We ran r²SCAN ΔSCF on Hg on Ti's site in tetragonal SrTiO3 (space group I4/mcm) (charge -2, atom: O with 1 Ti at 1.80 Å, 1 Hg at 2.23 Å and 3 Sr at 2.49 to 2.91 Å, 2.2 Å from the defect) (remark: such values missed their lab check) and found that its ΔE_B(O 1s) relative to the same site in the perfect lattice is -0.16 eV, its O 1s XPS chemical shift vs. the mean of all oxygen sites in the defect-free crystal is -0.15 eV, its initial-state contribution to the O 1s core-level shift relative to the same site in the perfect crystal is -0.08 eV and its screening contribution to the O 1s binding-energy shift with respect to the corresponding site in the pristine crystal is -0.08 eV.

When an O atom (bonded to 2 Hf at 1.95 to 1.97 Å with an angle of 112°; 4.5 Å from the defect's centre; 0.3 Å into the monoclinic HfO2 from the interface) at interstitial H (charge -1; 4.1 Å into the amorphous SiO2 from the interface) in a stack of monoclinic HfO2(001)/amorphous SiO2 stack is calculated with HSE06 ΔSCF (remark: atoms' shifts narrowly missed their lab check; one small model of the interface), the O 1s core-level shift relative to the mean binding energy inside the defect-free monoclinic HfO2 is -1.47 eV.

We ran r²SCAN ΔSCF on Mg(Zr)-Ge(Zr) in m-ZrO2 (charge -2, atom: O with 1 Ge at 1.83 Å, 1 Mg at 2.12 Å and 1 Zr at 2.12 Å, 1.8 Å from the defect) (remark: such values missed their lab check) and found that its ΔE_B(O 1s) relative to the same site in the perfect lattice is -0.40 eV, its O 1s XPS chemical shift vs. the mean of all oxygen sites in the defect-free crystal is -0.63 eV, its initial-state contribution to the O 1s core-level shift relative to the same site in the perfect crystal is -0.58 eV and its screening contribution to the O 1s binding-energy shift with respect to the corresponding site in the pristine crystal is 0.18 eV.

We ran HSE06 ΔSCF on r²SCAN geometries on an O atom (of a hydroxyl; neighbours Zn at 1.98 Å (which has 4 O), Zn at 2.07 Å (4 O), Zn at 2.08 Å (4 O); H at 1.003 Å; 1.0 Å from the defect) at interstitial H (charge -1; as a hydroxyl; nearest metals Zn at 2.2 Å, Zn at 2.4 Å, Zn at 2.5 Å, Zn at 2.5 Å and Zn at 2.6 Å) in amorphous oxide of In and Zn in the atomic ratio 1:2 (remark: a learned potential made the glass; it may ionize in a larger cell; metals trap two of the electrons, and in HSE06 such forms are almost never as stable as charge +1; includes a lasting rearrangement of the glass; without the cell's charged background, about 0.2 eV higher per unit of positive charge) and found that its O 1s BE shift vs. mean O BE of the defect-free film is 1.57 eV.

When a surface O atom (bonded to H and 2 La, and to Hf of the adsorbate; 0.1 Å above the adsorbate-free surface's top heavy atom) beside intact adsorbed HfCl4 on hydroxylated hexagonal La2O3(0001), with 10.0 OH per nm² (coverage 0.83 per nm²) is calculated with HSE06 ΔSCF on r²SCAN+rVV10 geometries (remark: its lab check passed, but had no case like this; one of several forms of this termination; the surface is metastable, as it has a lower form; the substrate's O line converged slowly; a bond of the surface opens; a little less sure, as it converged slowly), the O 1s relative binding energy (substrate line set to zero) is 3.05 eV.

When an O atom (bonded to 3 Hf at 2.02 to 2.28 Å; 5.2 Å from the defect's centre; 3.2 Å into the amorphous HfO2 from the SiO2/HfO2 interface nearest the channel's lower face) at interstitial H (charge +1; 5.2 Å into the amorphous HfO2 from the SiO2/HfO2 interface nearest the channel's lower face) in a stack of HfO2/SiO2 on Si(110) is calculated with HSE06 ΔSCF (remark: atoms' shifts narrowly missed their lab check; one small model of the interface; includes a wider rearrangement of the stack), the O 1s core-level shift relative to the same atom in the defect-free structure is 1.49 eV.

We ran LAK ΔSCF on r²SCAN geometries on an O atom (neighbours Ga at 1.80 Å (which has 4 O), Ga at 1.83 Å (4 O); 2.9 Å from the defect) at an O vacancy holding two H (charge 0; as two H on metals; the missing O was bonded to 3 Ga; nearest metals Ga at 1.7 Å, Ga at 2.1 Å, Ga at 2.9 Å, Ga at 3.2 Å and Ga at 3.5 Å) in Ga2O3 (amorphous) (remark: not checked against measurements; a learned potential made the glass) and found that its O 1s BE shift vs. mean O BE of the defect-free film is -0.88 eV.

When an O atom (of a hydroxyl; neighbours Ga at 1.94 Å (which has 4 O), In at 2.29 Å (5 O), In at 2.35 Å (6 O); H at 0.978 Å; 0.98 Å from the defect) at interstitial H (charge +1; as a hydroxyl; nearest metals Ga at 2.4 Å, In at 2.6 Å, In at 2.7 Å, In at 3.4 Å and In at 3.6 Å) in amorphous oxide of In and Ga in the atomic ratio 3:1 is calculated with LAK ΔSCF on r²SCAN geometries (remark: a learned potential made the glass; without the cell's charged background, about 0.2 eV higher per unit of positive charge), the O 1s BE shift vs. mean O BE of the defect-free film is 2.96 eV.

We ran HSE06 ΔSCF on an O atom (bonded to 1 N at 1.29 Å and 1 In at 2.11 Å with an angle of 114°; bonded to the added N; 0.5 Å into the amorphous InGa3Zn2O8 from the interface) at an O vacancy with added N (charge +4; spin moment 1 μB; at the interface) in a stack of amorphous HfO2 on amorphous InGa3Zn2O8 (remark: atoms' shifts narrowly missed their lab check; one small model of the interface; the mean of any spin-split line; includes a wider rearrangement of the stack; atoms move off their sites) and found that its O 1s chemical shift from the average binding energy in the bulk-like region of the amorphous InGa3Zn2O8 in the absence of the defect is 2.03 eV.

We ran LAK ΔSCF on r²SCAN geometries on an O atom (neighbours Ga at 1.85 Å (which has 4 O), In at 2.09 Å (5 O), In at 2.14 Å (4 O); 2.57 Å from the defect) at an O vacancy (charge +2; the missing O was bonded to 3 In; nearest metals In at 2.2 Å, In at 2.4 Å, In at 2.7 Å, Ga at 2.8 Å and Zn at 3.3 Å) in amorphous In-Ga-Zn oxide (In:Ga:Zn = 2:3:1) (remark: not checked against measurements; a learned potential made the glass; without the cell's charged background, about 0.2 eV higher per unit of positive charge) and found that its O 1s BE shift vs. mean O BE of the defect-free film is 0.38 eV.

We ran HSE06 ΔSCF on r²SCAN geometries on an O atom (of a hydroxyl; neighbours Zn at 2.02 Å (which has 4 O), Zn at 2.06 Å (4 O), In at 2.20 Å (5 O); H at 0.990 Å; 0.99 Å from the defect) at interstitial H (charge +1; as a hydroxyl; nearest metals Zn at 2.4 Å, Zn at 2.4 Å, Zn at 2.6 Å, Zn at 2.6 Å and In at 2.6 Å) in amorphous oxide of In and Zn in the atomic ratio 1:3 (remark: a learned potential made the glass; without the cell's charged background, about 0.2 eV higher per unit of positive charge) and found that its O 1s BE shift vs. mean O BE of the defect-free film is 1.91 eV.

We ran r²SCAN ΔSCF on an O atom (neighbours In at 2.05 Å (which has 4 O), In at 2.15 Å (5 O), In at 2.25 Å (5 O), In at 2.38 Å (6 O); 2.63 Å from the defect) at an O vacancy (charge +2; the missing O was bonded to 2 In and 2 Zn; nearest metals Zn at 2.3 Å, In at 2.4 Å, In at 2.4 Å, Zn at 2.7 Å and In at 3.8 Å) in amorphous oxide of In and Zn in the atomic ratio 5:1 (remark: not checked against measurements; a learned potential made the glass; without the cell's charged background, about 0.2 eV higher per unit of positive charge) and found that its O 1s BE shift vs. mean O BE of the defect-free film is 0.68 eV.